[mBEEF] CsAsH (C2/m), neutral H vacancy, 54-atom cell: net spin moment of the cell = 1 μB, largest spin moment on one atom = 0.234 μB
[DFT (PBEsol)] TaLaBa2O6 (R-3), point defect Cd_{La}, 1-in-4 replacement (remark: doubtful): net spin moment of the cell = 1 μB
[DFT (PBEsol)] In2Zn2S5, point defect Vac_{Zn} (q = 0) (site 1 of 2) in a sheet, supercell size: 36 atoms (remark: doubtful): net spin moment of the cell = 0.222 μB, largest spin moment on one atom = 0.310 μB
[v2-sregTM] scheelite-type BaMoO4 (I41/a), Ga substituting for Mo, 25% Ga: net spin moment of the cell = 3 μB, largest spin moment on one atom = 0.601 μB
[mBEEF] CaAgRhH6 (F-43m), Na substituting for Ca, 1 in 8 (remark: doubtful: the moment doesn't fit the electron count, so bands are partly filled on this k-mesh): net spin moment of the cell = 0.750 μB, largest spin moment on one atom = 0.042 μB
[TM] Mg5NiO6 (C2/m), neutral O vacancy (site 2 of 2), 36-atom cell: net spin moment of the cell = 6 μB, largest spin moment on one atom = 1.600 μB
[DFT (PBEsol)] CuCrGeS4 (C2/m), neutral Ge-on-S antisite (next to 1 Cr, 1 Cu and 2 Ge), 28-atom cell (remark: doubtful: it relaxed to a cell whose proportions differ from the given one's by over 8%): net spin moment of the cell = 1.331 μB, largest spin moment on one atom = 2.459 μB
[PBEsol+D3(BJ)] In2Ge2O7 (Fd-3m), Au substituting for Ge, 1 in 8: net spin moment of the cell = 0.999 μB, largest spin moment on one atom = 0.343 μB
[DFT (r2SCAN)] GeS2 (Fdd2), point defect Fe_{Ge} (site 1 of 2), 1-in-12 replacement (remark: doubtful: it relaxed to a cell whose proportions differ from the given one's by over 8%): net spin moment of the cell = 4 μB, largest spin moment on one atom = 3.230 μB
[rVV10] CoCNO2H5Cl2 (C2/c), point defect Vac_{O} (q = 0), supercell size: 48 atoms (remark: doubtful: the cell isn't fully relaxed): net spin moment of the cell = 10 μB, largest spin moment on one atom = 2.497 μB
[r2SCAN-L] IrFr3F6 (Fm-3m), point defect Vac_{Fr} (q = 0) (12-fold site), supercell size: 40 atoms: net spin moment of the cell = 1 μB, largest spin moment on one atom = 0.186 μB
[DFT (r2SCAN)] GaInS3 (P61), point defect Sn_{In}, 1-in-6 replacement: net spin moment of the cell = 1 μB, largest spin moment on one atom = 0.204 μB
[N12] ordered Hg0.25Zn0.75S0.75Se0.25 (P3m1), point defect Au_{Zn} (site 6 of 6), 1-in-18 replacement (remark: doubtful: the moment doesn't fit the electron count, so bands are partly filled on this k-mesh): net spin moment of the cell = 0.577 μB, largest spin moment on one atom = 0.147 μB
[DFT (PBEsol)] MnFeSi (P3m1), neutral Si-on-Mn antisite (14-fold site), 36-atom cell (remark: not the ground state; doubtful: the moment doesn't fit the electron count, so bands are partly filled on this k-mesh): net spin moment of the cell = 10.38 μB, largest spin moment on one atom = 2.165 μB
[DFT (PBEsol)] Mg3BN3 (P4/mmm), point defect Co_{B}, 1-in-8 replacement: net spin moment of the cell = 0.000 μB, largest spin moment on one atom = 1.140 μB
[HSE12s] VIrO5 (C2/c), neutral Ir vacancy, 28-atom cell: net spin moment of the cell = 3 μB, largest spin moment on one atom = 1.279 μB
[DFT (r2SCAN)] YNaP2S6 (P-1), point defect Vac_{P} (q = 0) (site 1 of 2), supercell size: 40 atoms: net spin moment of the cell = 1 μB, largest spin moment on one atom = 0.219 μB
[TM] two-layer pseudowollastonite (CaSiO3), point defect Ag_{Ca} (site 2 of 2), 1-in-6 replacement: net spin moment of the cell = 0.999 μB, largest spin moment on one atom = 0.488 μB
[DFT (PBEsol)] Ti2BiNaO6 (P4mm), point defect Ge_{Bi}, 1-in-4 replacement: net spin moment of the cell = 1 μB, largest spin moment on one atom = 0.187 μB
[hybrid DFT (HSE06)] TiZnIn2 (P4/mmm), Mn substituting for Ti, 12.5% Mn (remark: doubtful): net spin moment of the cell = 4.644 μB
[DFT-LDA] β-NaFeO2-type MgSiN2, point defect Au_{Si}, doped with 25% gold (remark: doubtful: the cells may differ in a second way, such as a distortion that only some of them made, so their differences needn't come from the stated change): net spin moment of the cell = 0.343 μB, largest spin moment on one atom = 0.080 μB
[LAK] ordered CrS1.5Se0.5 (P3m1), point defect Vac_{Se} (q = 0), supercell size: 24 atoms (remark: doubtful: the cells may be in different spin or electronic states, so their differences needn't come from the stated change): net spin moment of the cell = 6 μB
[BLYP] RuNa4H6 (R-3c), point defect Ir_{Ru}, 1-in-4 replacement (remark: doubtful): net spin moment of the cell = 0.006 μB, largest spin moment on one atom = 0.000 μB
[r2SCAN+rVV10] CaSr2I6, point defect Te_{I} (next to 2 Ca and 1 Sr) in a sheet, 1-in-18 replacement: net spin moment of the cell = 1 μB, largest spin moment on one atom = 0.591 μB
[TM] cryolite-type FeNa3F6, point defect Zn_{Fe}, 1-in-4 replacement: net spin moment of the cell = 14 μB, largest spin moment on one atom = 4.106 μB
[DFT (PBEsol)] Ag2SiS3 (Cc), point defect Pt_{Ag} (site 1 of 2), 1-in-12 replacement: net spin moment of the cell = 1 μB, largest spin moment on one atom = 0.322 μB
[DFT (PBEsol)] ordered In0.25Ga0.75P0.25As0.75 (Pmm2), point defect Vac_{P} (q = 0), supercell size: 32 atoms (remark: doubtful: the moment doesn't fit the electron count, so bands are partly filled on this k-mesh): net spin moment of the cell = 0.549 μB, largest spin moment on one atom = 0.050 μB
[GAM] NiB2SiO6 (R-3), Fe substituting for Ni, 1 in 7: net spin moment of the cell = 16 μB, largest spin moment on one atom = 3.764 μB
[DFT (PBEsol)] ordered In0.375Ga0.125Al0.5N (Cm), point defect Vac_{N} (q = 0) (site 8 of 8), supercell size: 32 atoms (remark: doubtful): net spin moment of the cell = 0.497 μB, largest spin moment on one atom = 0.020 μB
[PBEsol+D3(BJ)] GaCuSi2O6 (R3), point defect Cu_{Si} (q = 0) (site 1 of 2), supercell size: 40 atoms: net spin moment of the cell = 3 μB, largest spin moment on one atom = 0.611 μB
[optB88-vdW] TaTlFr2O4 (Imm2), point defect Vac_{Ta} (q = 0), supercell size: 32 atoms (remark: doubtful: the moment doesn't fit the electron count, so bands are partly filled on this k-mesh): net spin moment of the cell = 3.409 μB, largest spin moment on one atom = 0.660 μB
[HSEsol] stannite-type CdCu2GeTe4, point defect Lu_{Cd}, 1-in-4 replacement (remark: doubtful): net spin moment of the cell = 0.250 μB, largest spin moment on one atom = 0.032 μB